{"formula": "tetragonal Pd2Au2Al", "sg": "I4/mmm", "case": "In_Al, substituted fraction x = 1/5", "xc": "HSE06", "substitution energy [eV]": 1.33}
{"formula": "rhombohedral Sr2RhGa", "sg": "R3m", "case": "Li_Ga, substituted fraction x = 1/7", "xc": "PBEsol", "substitution energy [eV]": 1.19}
{"formula": "K2Hg2SO3Cl4", "sg": "P21/m", "case": "In substituting for Hg (next to 2 Cl), 1 in 4", "xc": "HSE06", "substitution energy [eV]": -0.27}
{"formula": "stannite-type Ag2ZnSnS4", "case": "Hg_Ag, substituted fraction x = 1/8", "xc": "rMS-RPBEl", "remark": "doubtful: it includes the strain energy of another functional's geometry", "substitution energy [eV]": 0.71}
{"formula": "chalcopyrite ZnSnAs2", "case": "Hf_Sn, substituted fraction x = 1/8", "xc": "PBEsol", "substitution energy [eV]": -0.16}
{"formula": "triclinic Sr4Hf3ZrO12", "sg": "P-1", "case": "As_O (site 6 of 6), substituted fraction x = 1/24", "xc": "HSE06", "remark": "doubtful: two programs disagree under PBEsol", "substitution energy [eV]": 8.29}
{"formula": "trigonal W3MoS7Te", "sg": "P3m1", "case": "Se_Te, substituted fraction x = 1/4", "xc": "r²SCAN+D3(BJ)", "substitution energy [eV]": -1.27}
{"formula": "cubic Rh6Al2B", "sg": "Fm-3m", "case": "Sn_Al, substituted fraction x = 1/8", "xc": "r2SCAN", "remark": "doubtful", "substitution energy [eV]": 0.59}